With r2SCAN+rVV10 shifted to the HSE06 gap, we obtain for CdCaRbCl5 [#15] a direct absorption edge (α = 1 μm⁻¹) of 5.58 eV, a computed offset of the absorption onset above the band gap of 0.05 eV, a direct absorption edge (α = 10 μm⁻¹) of 6.09 eV, a linear absorption coefficient (direct transitions, 589 nm) of 0.00 per μm and an ideal PCE at 0.5 μm absorber thickness (direct transitions only) of 0.0 %.
Calculations on UBa2O5 [#15] with r2SCAN shifted to the HSE06 gap + SOC yield a direct absorption edge (α = 1 μm⁻¹) of 4.16 eV, a computed offset of the absorption onset above the band gap of 0.38 eV, a direct absorption edge (α = 10 μm⁻¹) of 5.06 eV, a linear absorption coefficient (direct transitions, 589 nm) of 0.00 per μm and an ideal PCE at 0.5 μm absorber thickness (direct transitions only) of 0.1 %.
With r2SCAN+rVV10 shifted to the HSE06 gap, we obtain for C14H12N2NiO4 [#14] a direct absorption edge (α = 1 μm⁻¹) of 3.46 eV, a computed offset of the absorption onset above the band gap of 0.23 eV, a direct absorption edge (α = 10 μm⁻¹) of 3.51 eV, a linear absorption coefficient (direct transitions, 589 nm) of 0.00 per μm and an ideal PCE at 0.5 μm absorber thickness (direct transitions only) of 1.8 %.
Calculations on Pb2KBr5 [#140] with r2SCAN+rVV10 shifted to the HSE06 gap yield a direct absorption edge (α = 1 μm⁻¹) of 4.06 eV, a computed offset of the absorption onset above the band gap of 0.28 eV, a direct absorption edge (α = 10 μm⁻¹) of 4.24 eV, a linear absorption coefficient (direct transitions, 589 nm) of 0.00 per μm and an ideal PCE at 0.5 μm absorber thickness (direct transitions only) of 0.0 %.